Computed values

Ir in an interstitial position (Ir(i)) in corundum (alumina) (charge +1) was studied in DFT-r2SCAN (remark: such values missed their lab check, which had only other elements), where its initial-state chemical shift of the aluminum 2p binding energy for one atom 3.1 Å from the centre of the defect, referenced to the perfect lattice equals 0.55 eV.